compound & space group & system & functional & remark & result & lab value \\
\hline
cobalt metal & P6$_{3}$/mmc & (20$\bar{2}$1) slab, vicinal, unreconstructed, terrace plane: (10$\bar{1}$0), terrace termination: short d$_{12}$, edge termination: 2nd lowest PBEsol energy, min. CN: 6 (Co) & r²SCAN+rVV10 on rescaled PBEsol geometries & not checked against measurements & E$_{surf}$ 3.08 J/m^2 & Co (phase not stated): mean surface energy 2.282 J/m² (high temperature, printed temperature unit doubtful) \\
5-cation-layer CeO$_{2}$(111) slab (fluorite, Fm-3m) in vacuum & - & 51 Å² surface cell, 3 HF added to each of the top and bottom faces & one-shot HSE06 on r²SCAN+rVV10 orbitals and geometries & not checked against measurements & E$_{surf}$ (mean of both faces, relative to the crystal and free HF at 0 K) -0.33 J/m^2; energy referenced to the cubic fluorite bulk (Fm-3m) and gaseous HF at 0 K -103.9 meV per cation; ΔE$_{ads}$ per HF vs. the bare slab (exothermic if negative) -1.198 eV & - \\
a free-standing (001) film of 4 cation layers cut from tetragonal (P42/nmc) ZrO2 & - & indexed on a 3.6 × 3.6 × 5.2 Å cell, with 2 H2O taken up on each face per 26 Å² cell & LDA on r²SCAN+rVV10 geometries & the same calculation in r2SCAN+rVV10 missed its lab check; it may have no barrier to the lower form; only metastable & E$_{surf}$ (mean of both faces, relative to the crystal and free H2O at 0 K) -0.38 J/m^2; ΔE$_{ads}$ per H$_{2}$O vs. the bare slab (exothermic if negative) -1.632 eV & - \\
freestanding HfO$_{2}$ membrane with (201) faces and 8 cation layers, derived from the antipolar orthorhombic Pbca polymorph & - & orientation given for a 10.0 × 5.2 × 5.0 Å bulk cell, each surface carrying 6 adsorbed H$_{2}$O per 74 Å² & PBEsol on r²SCAN+rVV10 geometries & the same calculation in r2SCAN+rVV10 missed its lab check & E$_{surf}$ (mean of both faces, relative to the crystal and free H2O at 0 K) -0.19 J/m^2; ΔE$_{ads}$ per H$_{2}$O vs. the bare slab (exothermic if negative) -1.387 eV & - \\
slab model of the orthorhombic Pbcn Hf$_{0.5}$Zr$_{0.5}$O$_{2}$ (100) surface (free-standing, 4 cation layers) & - & orientation given in the axes of a 4.9 × 5.7 × 5.2 Å cell, Hf planes alternating with Zr planes, both faces clean & PBEsol on r²SCAN+rVV10 geometries & not checked against measurements; it may have no barrier to the lower form; only metastable & E$_{surf}$ (mean of both faces) 1.86 J/m^2; total energy relative to the bulk m-phase (P21/c) 1005.0 meV per cation; magnitude of the vacuum-level step across the film 0.00 eV & - \\